DFT results

ZrHfCl8 (P2) | HSE06 hybrid DFT | calculated direct band gap: 4.85 eV